Calculated properties

* GaTb3O6 (#36): r2SCAN bulk modulus B_0 154 GPa
* TaNaN2 (#166): r2SCAN bulk modulus B_0 148 GPa